PBEsol predicts that the (111) surface of AuCu3-type ScIn₃ in Pm-3m, #221 (7.7 Å thick film) has an average nearest-neighbor distance ⟨dNN⟩ of 3.088 Å, a distance between the top and bottom atomic planes of the slab of 5.461 Å and a minimum interatomic distance of 3.020 Å. PBEsol predicts that hcp technetium in P6₃/mmc, #194 has a density of states within about 0.2 eV of the Fermi energy of 0.971 states/eV per atom. PBEsol predicts that the (001) surface of FeB-type YNi (8.2 Å thick film) (remark: doubtful: it includes the strain energy of another functional's geometry) has a surface energy γ of 1.4 J/m2. LDA predicts that the (110) surface of zinc blende titanium carbide (8.3 Å thick film) (remark: doubtful: it includes the strain energy of another functional's geometry) has a surface energy γ of 2.2 J/m2. Experiment gives TiC (Fm-3m) a mean surface energy of 1.19 J/m² (polycrystal). SevenNet-0+D3(BJ) (machine-learned potential) gives Tl₃Al₃Se₅Te in Cm, #8 a shear modulus (VRH average) of 11.75 GPa, an isotropic Young's modulus in the Voigt–Reuss–Hill (VRH) scheme of 31.04 GPa, a Γ-point frequency of the computational cell's topmost phonon branch of 383.0 1/cm and a VRH Poisson's ratio of 0.321. HSE06 predicts that Br substituting for Te (site 1 of 3) in a sheet of Sb4S3Te3 (1 in 6) has a computed largest energy gap near the Fermi level of 1.000 eV and a computed electronic gap between occupied and empty levels of 0.000 eV. LDA gives the (10-10) surface of HfCoGa in P-62m, #189 (11.9 Å thick film) a vacuum work function of 4.0 eV. PBEsol gives the (010) surface of Ge₂N₂O in Cmc2₁, #36 (11.6 Å thick film) an electron affinity (EA) of 4.9 eV.